| Compound | Symmetry | Theory | Result |
|---|---|---|---|
| Sc2AgC | R-3m | DFT-r2SCAN | number of electrons in occupied 3d states per Sc atom 1.7; number of electrons in occupied 4d states per Ag atom 9.8; occupied Ag 4d band centre relative to EF -4.87 eV; number of electrons in occupied 2p states per C atom 3.5; occupied C 2p band centre relative to EF -2.25 eV |
| ZrCo2Ga3 | P6/mmm | DFT-r2SCAN | number of electrons in occupied 4d states per Zr atom 2.9; occupied Zr 4d band centre relative to EF -2.15 eV; number of electrons in occupied 3d states per Co atom 8.0; occupied Co 3d band centre relative to EF -1.75 eV; number of electrons in occupied 4s states per Ga atom 1.0; occupied Ga 4s band centre relative to EF -7.62 eV |
| Cr4MgO8 | No. 166 | r2SCAN+U | number of electrons in occupied 3d states per Cr atom 4.0; occupied Cr 3d band centre relative to EF -2.91 eV; number of electrons in occupied 2p states per O atom 5.0; occupied O 2p band centre relative to EF -3.77 eV |
| As2FeKO7 | No. 2 | r2SCAN+U | number of electrons in occupied 4p states per As atom 1.2; As 4p-band center vs. VBM (occupied states) -4.60 eV; number of electrons in occupied 2p states per O atom 5.0; O 2p-band center vs. VBM (occupied states) -2.28 eV |
| KTlCdF4 | I4mm | DFT-r2SCAN | number of electrons in occupied 4d states per Cd atom 9.9; Cd 4d-band center vs. VBM (occupied states) -5.40 eV; number of electrons in occupied 2p states per F atom 5.7; F 2p-band center vs. VBM (occupied states) -2.15 eV |
| BaO2Pu | No. 166 | r2SCAN+U | number of electrons in occupied 5p states per Ba atom 5.8; occupied Ba 5p band centre relative to EF -14.24 eV; number of electrons in occupied 6d states per Pu atom 1.4; occupied Pu 6d band centre relative to EF -4.46 eV; number of electrons in occupied 5f states per Pu atom 5.3; occupied Pu 5f band centre relative to EF -1.86 eV |
| La2Ru2Zn15 | R-3m | DFT-r2SCAN | number of electrons in occupied 3d states per Zn atom 10; occupied Zn 3d band centre relative to EF -7.54 eV |
| C15H14O5S | No. 2 | r2SCAN+rVV10 | number of electrons in occupied 2p states per C atom 2.8; C 2p-band center vs. VBM (occupied states) -4.83 eV; number of electrons in occupied 1s states per H atom 0.7; H 1s-band center vs. VBM (occupied states) -5.44 eV; number of electrons in occupied 2p states per O atom 4.5; O 2p-band center vs. VBM (occupied states) -4.27 eV |
| AsHf4InN2 | No. 187 | DFT-r2SCAN | number of electrons in occupied 4s states per As atom 1.4; occupied As 4s band centre relative to EF -11.98 eV; number of electrons in occupied 4p states per As atom 3.7; occupied As 4p band centre relative to EF -3.80 eV; number of electrons in occupied 2p states per N atom 4.0; occupied N 2p band centre relative to EF -5.96 eV |
| Ti2AuGa | P4/mmm | DFT-r2SCAN | number of electrons in occupied 4p states per Ga atom 2.5; occupied Ga 4p band centre relative to EF -3.29 eV |
| B2Ce4N5 | No. 12 | DFT-r2SCAN | number of electrons in occupied 5d states per Ce atom 1.6; occupied Ce 5d band centre relative to EF -3.54 eV; number of electrons in occupied 4f states per Ce atom 1.1; occupied Ce 4f band centre relative to EF -0.86 eV; number of electrons in occupied 2p states per B atom 1.6; occupied B 2p band centre relative to EF -4.90 eV |
| C14H11LiO4 | P-1 | r2SCAN+rVV10 | number of electrons in occupied 1s states per H atom 0.7; H 1s-band center vs. VBM (occupied states) -5.28 eV; number of electrons in occupied 2p states per C atom 2.7; C 2p-band center vs. VBM (occupied states) -4.14 eV; number of electrons in occupied 2p states per O atom 4.8; O 2p-band center vs. VBM (occupied states) -3.21 eV |
| K2NiRh3F12 | R-3m | r2SCAN+U | number of electrons in occupied 3p states per K atom 6.0; occupied K 3p band centre relative to EF -14.28 eV; number of electrons in occupied 3d states per Ni atom 8.1; occupied Ni 3d band centre relative to EF -4.35 eV; number of electrons in occupied 4d states per Rh atom 7.2; occupied Rh 4d band centre relative to EF -2.94 eV |
| Mn3Rh4Sb | I4/mmm | DFT-r2SCAN | number of electrons in occupied 3d states per Mn atom 5.5; occupied Mn 3d band centre relative to EF -2.84 eV; number of electrons in occupied 4d states per Rh atom 8.5; occupied Rh 4d band centre relative to EF -2.84 eV; number of electrons in occupied 5s states per Sb atom 1.5; occupied Sb 5s band centre relative to EF -11.13 eV |
| Hf4N | No. 221 | DFT-r2SCAN | number of electrons in occupied 5d states per Hf atom 2.9; occupied Hf 5d band centre relative to EF -1.66 eV; number of electrons in occupied 2p states per N atom 4.1; occupied N 2p band centre relative to EF -4.86 eV |
| BiN2SSc4 | No. 187 | DFT-r2SCAN | number of electrons in occupied 2p states per N atom 4.2; occupied N 2p band centre relative to EF -4.34 eV; number of electrons in occupied 3p states per S atom 4.8; occupied S 3p band centre relative to EF -4.78 eV |
| La8InGa2 | Immm | DFT-r2SCAN | number of electrons in occupied 5p states per In atom 2.1; occupied In 5p band centre relative to EF -1.46 eV; number of electrons in occupied 4s states per Ga atom 1.2; occupied Ga 4s band centre relative to EF -5.91 eV; number of electrons in occupied 4p states per Ga atom 2.1; occupied Ga 4p band centre relative to EF -1.44 eV |
| CsF6HfRb | No. 163 | DFT-r2SCAN | number of electrons in occupied 2p states per F atom 5.6; F 2p-band center vs. VBM (occupied states) -0.84 eV |
| Mo2O9PrSb | No. 15 | DFT-r2SCAN | number of electrons in occupied 5d states per Pr atom 1.1; Pr 5d-band center vs. VBM (occupied states) -3.32 eV; number of electrons in occupied 4d states per Mo atom 3.4; Mo 4d-band center vs. VBM (occupied states) -4.20 eV; number of electrons in occupied 5s states per Sb atom 1.5; Sb 5s-band center vs. VBM (occupied states) -5.65 eV |
| Sc4NS | C2/m | DFT-r2SCAN | number of electrons in occupied 3d states per Sc atom 1.8; occupied Sc 3d band centre relative to EF -1.96 eV; number of electrons in occupied 2p states per N atom 4.2; occupied N 2p band centre relative to EF -4.31 eV; number of electrons in occupied 3p states per S atom 4.6; occupied S 3p band centre relative to EF -5.62 eV |
| Ba3O4Sn | No. 31 | DFT-r2SCAN | number of electrons in occupied 2p states per O atom 5.2; O 2p-band center vs. VBM (occupied states) -2.33 eV |
| Co2Ga4NiY | No. 166 | DFT-r2SCAN | number of electrons in occupied 4d states per Y atom 2.1; occupied Y 4d band centre relative to EF -2.12 eV; number of electrons in occupied 3d states per Co atom 7.9; occupied Co 3d band centre relative to EF -2.09 eV; number of electrons in occupied 3d states per Ni atom 8.9; occupied Ni 3d band centre relative to EF -2.34 eV |
| C14H11F2N3S | No. 2 | r2SCAN+rVV10 | number of electrons in occupied 2p states per C atom 2.7; C 2p-band center vs. VBM (occupied states) -5.18 eV; number of electrons in occupied 1s states per H atom 0.7; H 1s-band center vs. VBM (occupied states) -5.56 eV; number of electrons in occupied 2p states per N atom 3.5; N 2p-band center vs. VBM (occupied states) -3.60 eV |
| L21 Au2InSm | - | DFT-r2SCAN | number of electrons in occupied 5p states per In atom 2.4; occupied In 5p band centre relative to EF -2.90 eV |